First-principles data

crystal, case, functional, remark, result
interstitial H in amorphous In-Zn oxide (In:Zn = 1:1), 162-atom sample no. 6, HSE06 (relaxed in HSE06) + transition-state theory with r2SCAN prefactors, "a learned potential made the glass; the activation energy is too high, to judge by measurements; the highest saddle's energy is only estimated", log10 of the defect diffusion coefficient in cm²/s for charge state +1 at 100 °C -16.0; log10 of the defect diffusion coefficient in cm²/s for charge state +1 at 200 °C -13.0; log10 of the defect diffusion coefficient in cm²/s for charge state +1 at 300 °C -11.2; log10 of the defect diffusion coefficient in cm²/s for charge state +1 at 400 °C -9.9
Ge-Si bond oxidation in an aqueous medium with HO2⁻ as the oxidant (SiGe represented by a GeH2(OH)-SiH3 cluster), "stepwise oxidation mechanism, 3 additional explicit waters, etchant concentration 1 mol/L", ωB97M-V/C-PCM//B3LYP-D4, this method missed its lab check; ωB97M-V's barriers for Ge and SiGe are far above those from measured etch rates, "ΔG‡(25 °C, largest rise from reactants or any earlier minimum) 22.6 kJ mol⁻¹; log10 k (Eyring, per bond, k in s⁻¹, 25 °C, 1 M etchant) 8.8"